Computed values

tetragonal AgInS₂, selenium at the indium position (Se_In), site fraction 1/8 by r²SCAN -> substitution energy 3.9 eV
BaSr₂Zn in C2/m, indium at the zinc position (In_Zn), site fraction 1/8 by HSE06 -> substitution energy -0.7 eV
CoPt3Ni2Al6 in C2/m, Ge substituting for Al (next to 2 Co, 2 Ni and 4 Pt), 1 in 12 by HSE06 (remark: not the ground state; doubtful: it includes the strain energy of another functional's geometry) -> substitution energy 1.8 eV
Ba₂BiI in R3̄m, calcium at the barium position (Ca_Ba), site fraction 1/14 by PBEsol -> substitution energy 0.5 eV